r²SCAN+rVV10 run on a-HfO2, one H2 molecule, at the transition state in the bottleneck of one simulation cell, within a ring of 4 Hf and 4 O, centered 1.61 Å from the nearest atom of the unperturbed glass, shortest contact H···O 1.82 Å (remark: a learned potential made the glass; for the intact gas, which may also react with the glass) finished: highest harmonic vibrational wavenumber of the guest in the rigid glass = 4120 cm-1, harmonic vibrational frequency of the guest's 2nd highest mode with the glass atoms frozen = 1270 cm-1, 3rd highest harmonic frequency of the guest (host atoms fixed) = 1110 cm-1, 4th highest harmonic eigenfrequency of the guest with the glass immobilised = 740 cm-1, 5th highest harmonic eigenfrequency of the guest with the glass immobilised = 710 cm-1
r²SCAN+rVV10 run on densified a-SiO2, one CH4 molecule, guest stationary in the most stable position of one cell, its centre 2.68 Å from the nearest atom of the empty glass, nearest guest–host pair H–O at 2.35 Å (remark: the glass is a bond-switching model) finished: highest harmonic vibrational wavenumber of the guest in the rigid glass = 3200 cm-1, harmonic vibrational frequency of the guest's 2nd highest mode with the glass atoms frozen = 3180 cm-1, 3rd highest harmonic frequency of the guest (host atoms fixed) = 3160 cm-1, 4th highest harmonic eigenfrequency of the guest with the glass immobilised = 3050 cm-1, 5th highest harmonic eigenfrequency of the guest with the glass immobilised = 1560 cm-1, 6th highest harmonic eigenfrequency of the guest with the glass immobilised = 1550 cm-1
r²SCAN+rVV10 run on organosilicate glass (SiCOH) with CH2 as a quarter of its bridges (modelled as Si32C16O48H32), one HCl molecule, at one cell's bottleneck, centred 1.45 Å from the nearest atom of the undisturbed glass, closest contact H to O 1.93 Å, at the transition state (remark: the glass is a bond-switching model; what the saddle joins is unconfirmed; a lower path may be missing; the top is approximate, as no saddle converged) finished: highest harmonic vibrational wavenumber of the guest in the rigid glass = 2720 cm-1, harmonic vibrational frequency of the guest's 2nd highest mode with the glass atoms frozen = 550 cm-1, 3rd highest harmonic frequency of the guest (host atoms fixed) = 280 cm-1, 4th highest harmonic eigenfrequency of the guest with the glass immobilised = 200 cm-1, 5th highest harmonic eigenfrequency of the guest with the glass immobilised = 170 cm-1
r²SCAN+rVV10 run on amorphous carbon-doped silicon oxide (SiCOH) with a methyl/Si molar ratio of one third (represented by Si30C10O55H30), one H2O molecule, guest stationary in the most stable position of one cell, its centre 2.73 Å from the nearest atom of the empty glass, nearest guest–host pair H–O at 2.15 Å (remark: the glass is a bond-switching model) finished: highest harmonic vibrational wavenumber of the guest in the rigid glass = 3810 cm-1, harmonic vibrational frequency of the guest's 2nd highest mode with the glass atoms frozen = 3710 cm-1, 3rd highest harmonic frequency of the guest (host atoms fixed) = 1600 cm-1, 4th highest harmonic eigenfrequency of the guest with the glass immobilised = 440 cm-1, 5th highest harmonic eigenfrequency of the guest with the glass immobilised = 380 cm-1, 6th highest harmonic eigenfrequency of the guest with the glass immobilised = 280 cm-1
r²SCAN+rVV10 run on a-GeS2, one He atom, guest stationary in the most stable position of one cell, its centre 3.11 Å from the nearest atom of the empty glass, nearest guest–host pair He–S at 3.15 Å (remark: a learned potential made the glass) finished: highest harmonic vibrational wavenumber of the guest in the rigid glass = 140 cm-1, harmonic vibrational frequency of the guest's 2nd highest mode with the glass atoms frozen = 100 cm-1, 3rd highest harmonic frequency of the guest (host atoms fixed) = 100 cm-1
r²SCAN+rVV10 run on P2O5-SiO2 glass with an atomic ratio Si:P of 8:1 (model composition Si32P4O74), one HCl molecule, guest stationary in the most stable position of one cell, its centre 2.68 Å from the nearest atom of the empty glass, nearest guest–host pair H–O at 1.59 Å (remark: the glass is a bond-switching model; for the intact gas, which may also react with the glass) finished: highest harmonic vibrational wavenumber of the guest in the rigid glass = 2060 cm-1, harmonic vibrational frequency of the guest's 2nd highest mode with the glass atoms frozen = 840 cm-1, 3rd highest harmonic frequency of the guest (host atoms fixed) = 660 cm-1, 4th highest harmonic eigenfrequency of the guest with the glass immobilised = 180 cm-1, 5th highest harmonic eigenfrequency of the guest with the glass immobilised = 140 cm-1, 6th highest harmonic eigenfrequency of the guest with the glass immobilised = 50 cm-1
r²SCAN+rVV10 run on a-SiBCN (8 at.% H, Si28B24N54C8H10 supercell), one He atom, guest stationary in the most stable position of one cell, its centre 3 Å from the nearest atom of the empty glass, nearest guest–host pair He–H at 3.01 Å (remark: the glass is a bond-switching model) finished: highest harmonic vibrational wavenumber of the guest in the rigid glass = 120 cm-1, harmonic vibrational frequency of the guest's 2nd highest mode with the glass atoms frozen = 80 cm-1
r²SCAN+rVV10 run on a-Si4O5N2, one N2 molecule, at one cell's bottleneck, in a ring of 6 Si, 3 N and 3 O atoms, centred 1.89 Å from the nearest atom of the undisturbed glass, closest contact N to O 2.50 Å, at the transition state (remark: a learned potential made the glass) finished: highest harmonic vibrational wavenumber of the guest in the rigid glass = 2480 cm-1, harmonic vibrational frequency of the guest's 2nd highest mode with the glass atoms frozen = 310 cm-1, 3rd highest harmonic frequency of the guest (host atoms fixed) = 280 cm-1, 4th highest harmonic eigenfrequency of the guest with the glass immobilised = 250 cm-1, 5th highest harmonic eigenfrequency of the guest with the glass immobilised = 200 cm-1
r²SCAN+rVV10 run on amorphous SiO2 with one OH group to six Si (modelled as Si36O75H6), one CH4 molecule, at one cell's bottleneck, in a ring of 7 Si and 7 O atoms, centred 2.1 Å from the nearest atom of the undisturbed glass, closest contact H to O 2.04 Å, at the transition state (remark: the glass is a bond-switching model; counted from a lower form of the glass; a lower path may be missing) finished: 13th highest harmonic eigenfrequency of the guest with the glass immobilised = 350 cm-1, 14th highest harmonic eigenfrequency of the guest with the glass immobilised = 290 cm-1
r²SCAN+rVV10 run on amorphous hydrogenated silicon carbonitride (a-SiCN:H) containing 21 at.% hydrogen (Si46N32C26H28 model), one CH4 molecule, at rest in the lowest-energy site of one cell, centered 2.46 Å from the nearest atom of the pristine glass, shortest H–H contact 2.21 Å (remark: the glass is a bond-switching model; for the intact gas, which may also react with the glass) finished: 7th highest harmonic eigenfrequency of the guest with the glass immobilised = 1330 cm-1, 8th highest harmonic eigenfrequency of the guest with the glass immobilised = 1310 cm-1, 9th highest harmonic eigenfrequency of the guest with the glass immobilised = 1300 cm-1, 10th highest harmonic eigenfrequency of the guest with the glass immobilised = 270 cm-1, 11th highest harmonic eigenfrequency of the guest with the glass immobilised = 200 cm-1, 12th highest harmonic eigenfrequency of the guest with the glass immobilised = 170 cm-1
r²SCAN+rVV10 run on a-ZrO2, one He atom, at the transition state in the bottleneck of one simulation cell, within a ring of 4 Zr and 4 O, centered 0.52 Å from the nearest atom of the unperturbed glass, shortest contact He···O 2.23 Å (remark: a learned potential made the glass; bonds of the glass change) finished: highest harmonic vibrational wavenumber of the guest in the rigid glass = 560 cm-1, harmonic vibrational frequency of the guest's 2nd highest mode with the glass atoms frozen = 430 cm-1
r²SCAN+rVV10 run on a-Ga2O3, one H2O molecule, guest stationary in the most stable position of one cell, its centre 2.3 Å from the nearest atom of the empty glass, nearest guest–host pair H–O at 1.68 Å (remark: a learned potential made the glass; for the intact gas, which may also react with the glass) finished: highest harmonic vibrational wavenumber of the guest in the rigid glass = 3400 cm-1, harmonic vibrational frequency of the guest's 2nd highest mode with the glass atoms frozen = 3180 cm-1, 3rd highest harmonic frequency of the guest (host atoms fixed) = 1660 cm-1, 4th highest harmonic eigenfrequency of the guest with the glass immobilised = 880 cm-1, 5th highest harmonic eigenfrequency of the guest with the glass immobilised = 720 cm-1, 6th highest harmonic eigenfrequency of the guest with the glass immobilised = 620 cm-1
r²SCAN+rVV10 run on organosilicate glass (SiCOH) with CH3/Si = 2/3 (Si27C18O45H54 model), one CH4 molecule, at rest in the lowest-energy site of one cell, centered 3.05 Å from the nearest atom of the pristine glass, shortest H–H contact 2.53 Å (remark: the glass is a bond-switching model) finished: highest harmonic vibrational wavenumber of the guest in the rigid glass = 3150 cm-1, harmonic vibrational frequency of the guest's 2nd highest mode with the glass atoms frozen = 3140 cm-1, 3rd highest harmonic frequency of the guest (host atoms fixed) = 3130 cm-1, 4th highest harmonic eigenfrequency of the guest with the glass immobilised = 3020 cm-1, 5th highest harmonic eigenfrequency of the guest with the glass immobilised = 1540 cm-1, 6th highest harmonic eigenfrequency of the guest with the glass immobilised = 1530 cm-1
r²SCAN+rVV10 run on a-Ta2O5, one H2O molecule, at the transition state in the bottleneck of one simulation cell, within a ring of 5 Ta and 5 O, centered 1.7 Å from the nearest atom of the unperturbed glass, shortest contact H···O 1.77 Å (remark: a learned potential made the glass; for the intact gas, which may also react with the glass; a lower path may be missing) finished: 7th highest harmonic eigenfrequency of the guest with the glass immobilised = 420 cm-1, 8th highest harmonic eigenfrequency of the guest with the glass immobilised = 360 cm-1
r²SCAN+rVV10 run on a-Si:H supercell of composition H12Si108 (hydrogen atomic fraction 10%), one CO2 molecule, transition structure at the limiting constriction of one cell, ring size 16 (all Si), centered 1.52 Å from the closest atom of the pristine network, guest–host d_min = 1.97 Å for C···H (remark: a learned potential made the glass; for the intact gas, which may also react with the glass) finished: highest harmonic vibrational wavenumber of the guest in the rigid glass = 2370 cm-1, harmonic vibrational frequency of the guest's 2nd highest mode with the glass atoms frozen = 1330 cm-1, 3rd highest harmonic frequency of the guest (host atoms fixed) = 570 cm-1, 4th highest harmonic eigenfrequency of the guest with the glass immobilised = 490 cm-1, 5th highest harmonic eigenfrequency of the guest with the glass immobilised = 290 cm-1, 6th highest harmonic eigenfrequency of the guest with the glass immobilised = 200 cm-1
r²SCAN+rVV10 run on a-SiOCN (11 at.% H, Si40O40N18C10H14 supercell), one NH3 molecule, guest stationary in the most stable position of one cell, its centre 2.4 Å from the nearest atom of the empty glass, nearest guest–host pair H–O at 2.04 Å (remark: the glass is a bond-switching model) finished: 7th highest harmonic eigenfrequency of the guest with the glass immobilised = 800 cm-1, 8th highest harmonic eigenfrequency of the guest with the glass immobilised = 690 cm-1, 9th highest harmonic eigenfrequency of the guest with the glass immobilised = 320 cm-1, 10th highest harmonic eigenfrequency of the guest with the glass immobilised = 280 cm-1, 11th highest harmonic eigenfrequency of the guest with the glass immobilised = 190 cm-1, 12th highest harmonic eigenfrequency of the guest with the glass immobilised = 120 cm-1
r²SCAN+rVV10 run on a-MgSiO3, one H2 molecule, bottleneck in one glass cell, saddle-point geometry, ring composition 3 Mg + 3 Si + 6 O, center-to-nearest-atom distance 1.1 Å in the unperturbed host, shortest contact r(H···O) = 1.69 Å (remark: a learned potential made the glass; bonds of the glass change) finished: highest harmonic vibrational wavenumber of the guest in the rigid glass = 3810 cm-1, harmonic vibrational frequency of the guest's 2nd highest mode with the glass atoms frozen = 1290 cm-1, 3rd highest harmonic frequency of the guest (host atoms fixed) = 860 cm-1, 4th highest harmonic eigenfrequency of the guest with the glass immobilised = 720 cm-1, 5th highest harmonic eigenfrequency of the guest with the glass immobilised = 550 cm-1
r²SCAN+rVV10 run on silicon oxycarbide (amorphous, 9 at% C, 0 at% H, model formula Si42C10O64), one NH3 molecule, guest stationary in the most stable position of one cell, its centre 2.19 Å from the nearest atom of the empty glass, nearest guest–host pair N–Si at 1.98 Å (remark: the glass is a bond-switching model; for the intact gas, which may also react with the glass) finished: highest harmonic vibrational wavenumber of the guest in the rigid glass = 3520 cm-1, harmonic vibrational frequency of the guest's 2nd highest mode with the glass atoms frozen = 3500 cm-1, 3rd highest harmonic frequency of the guest (host atoms fixed) = 3390 cm-1, 4th highest harmonic eigenfrequency of the guest with the glass immobilised = 1620 cm-1, 5th highest harmonic eigenfrequency of the guest with the glass immobilised = 1610 cm-1, 6th highest harmonic eigenfrequency of the guest with the glass immobilised = 1300 cm-1
r²SCAN+rVV10 run on hydrogenated silicon nitride glass (SiN:H, H atomic fraction 20%) represented by Si44N62H26, one Kr atom, TS structure at one cell's bottleneck, ring: 7 Si and 7 N, center to nearest atom of undisturbed glass: 1.71 Å, shortest contact: Kr–H 2.42 Å (remark: the glass is a bond-switching model; bonds of the glass change) finished: highest harmonic vibrational wavenumber of the guest in the rigid glass = 240 cm-1, harmonic vibrational frequency of the guest's 2nd highest mode with the glass atoms frozen = 170 cm-1
r²SCAN+rVV10 run on borophosphosilicate glass with three B and two P to 14 Si (modelled as Si28B6P4O75), one Ne atom, at one cell's bottleneck, in a ring of 7 Si, 1 B, 3 P and 11 O atoms, centred 2.42 Å from the nearest atom of the undisturbed glass, closest contact Ne to O 2.53 Å, at the transition state (remark: the glass is a bond-switching model) finished: highest harmonic vibrational wavenumber of the guest in the rigid glass = 220 cm-1, harmonic vibrational frequency of the guest's 2nd highest mode with the glass atoms frozen = 130 cm-1
r²SCAN+rVV10 run on organosilicate glass (SiCOH) with one methyl group to each Si (modelled as Si22C22O33H66), one CH4 molecule, at one cell's lowest site, centred 2.07 Å from the nearest atom of the undisturbed glass, closest contact H to H 2.50 Å, at rest (remark: the glass is a bond-switching model) finished: 7th highest harmonic eigenfrequency of the guest with the glass immobilised = 1320 cm-1, 8th highest harmonic eigenfrequency of the guest with the glass immobilised = 1310 cm-1, 9th highest harmonic eigenfrequency of the guest with the glass immobilised = 1300 cm-1, 10th highest harmonic eigenfrequency of the guest with the glass immobilised = 200 cm-1, 11th highest harmonic eigenfrequency of the guest with the glass immobilised = 170 cm-1, 12th highest harmonic eigenfrequency of the guest with the glass immobilised = 120 cm-1
r²SCAN+rVV10 run on amorphous hydrogenated silicon carbonitride (a-SiCN:H) containing 39 at.% hydrogen (Si36N22C28H54 model), one H2O molecule, at the transition state in the bottleneck of one cell, centered 2.03 Å from the nearest atom of the unperturbed glass, shortest contact H···H 1.46 Å (remark: the glass is a bond-switching model; for the intact gas, which may also react with the glass) finished: 7th highest harmonic eigenfrequency of the guest with the glass immobilised = 210 cm-1, 8th highest harmonic eigenfrequency of the guest with the glass immobilised = 150 cm-1
r²SCAN+rVV10 run on a-HfSiO4, one Kr atom, bottleneck in one glass cell, saddle-point geometry, ring composition 2 Hf + 5 Si + 7 O, center-to-nearest-atom distance 2.26 Å in the unperturbed host, shortest contact r(Kr···O) = 2.74 Å (remark: a learned potential made the glass) finished: highest harmonic vibrational wavenumber of the guest in the rigid glass = 190 cm-1, harmonic vibrational frequency of the guest's 2nd highest mode with the glass atoms frozen = 150 cm-1
r²SCAN+rVV10 run on hydrogenated amorphous silicon-carbon alloy (a-SiC:H) with 42 at.% H (model composition Si40C44H60), one CH4 molecule, at rest in the lowest-energy site of one cell, centered 2.35 Å from the nearest atom of the pristine glass, shortest H–H contact 1.90 Å (remark: the glass is a bond-switching model) finished: 13th highest harmonic eigenfrequency of the guest with the glass immobilised = 170 cm-1, 14th highest harmonic eigenfrequency of the guest with the glass immobilised = 130 cm-1
r²SCAN+rVV10 run on hydrogenated amorphous carbon (a-C:H) with 36% H (modelled as C96H54), one Ne atom, at one cell's lowest site, centred 2.42 Å from the nearest atom of the undisturbed glass, closest contact Ne to H 2.48 Å, at rest (remark: the glass is a bond-switching model) finished: highest harmonic vibrational wavenumber of the guest in the rigid glass = 110 cm-1, harmonic vibrational frequency of the guest's 2nd highest mode with the glass atoms frozen = 80 cm-1, 3rd highest harmonic frequency of the guest (host atoms fixed) = 30 cm-1
r²SCAN+rVV10 run on a-AlN, one H2 molecule, at the transition state in the bottleneck of one simulation cell, within a ring of 3 Al and 3 N, centered 1.74 Å from the nearest atom of the unperturbed glass, shortest contact H···N 1.70 Å (remark: a learned potential made the glass; for the intact gas, which may also react with the glass) finished: highest harmonic vibrational wavenumber of the guest in the rigid glass = 3830 cm-1, harmonic vibrational frequency of the guest's 2nd highest mode with the glass atoms frozen = 1510 cm-1, 3rd highest harmonic frequency of the guest (host atoms fixed) = 1440 cm-1, 4th highest harmonic eigenfrequency of the guest with the glass immobilised = 1010 cm-1, 5th highest harmonic eigenfrequency of the guest with the glass immobilised = 960 cm-1